## Ru grown on Ru(10-15) by thermal ALD from alternating Ru(C6H6)(chd) and O3 pulses, doses: 10 Pa for 2 s then 100 Pa for 10 s, with 5 s purges, chd: 1,3-cyclohexadiene
a mean-field microkinetic model on r2SCAN+rVV10//rev-vdW-DF2 (worse than guessing on published processes) results
remark: this model missed its lab check; every site acts as a step edge in the model; the precursor already loosens a ligand as it lands; the model has no sink for the precursor's carbon, so any that stays limits growth; saturation is unsure, as dense layers rebuild the surface; no growth of Ru, with solid RuO2 favoured; that may be false, as this functional puts deposition too far uphill
net Ru growth per cycle (100 °C): 0.00 atoms/nm²
net Ru growth per cycle (200 °C): 0.00 atoms/nm²
net Ru growth per cycle (300 °C): 0.00 atoms/nm²